Simulation summary

Co on Co(0001) by thermal ALD, CoCp2 pulse then N₂O pulse (doses: 10 Pa for 2 s then 100 Pa for 10 s, with 5 s purges) was studied in a mean-field microkinetic model on r²SCAN+rVV10//rev-vdW-DF2 (worse than guessing on published processes) (remark: this model missed its lab check; the model has no sink for the precursor's carbon, so any that stays limits growth; saturation is unsure, as dense layers rebuild the surface; self-limited growth, with solid Co3O4 favoured), where its net growth per cycle of cobalt at a deposition temperature of 300 °C equals 1.7 atoms/nm².

thermal ALD of CoSi on Co/Si-terminated CoSi(100) from CoCp2, then SiH3Cl (doses: 10 Pa for 2 s then 100 Pa for 10 s, with 5 s purges) was studied in a mean-field microkinetic model on r²SCAN+rVV10//rev-vdW-DF2 (worse than guessing on published processes) (remark: this model missed its lab check; growth from the precursor alone may be false; the model has no sink for the precursor's carbon, so any that stays limits growth; some by-products' volatility is assumed; the slab's lower magnetic state isn't used; no growth of CoSi, with solid C favoured; that may be false, as this functional puts deposition too far uphill), where its net growth per cycle of cobalt at a deposition temperature of 100 °C equals 0.00 atoms/nm² and its net growth per cycle of silicon at a deposition temperature of 100 °C equals 0.00 atoms/nm².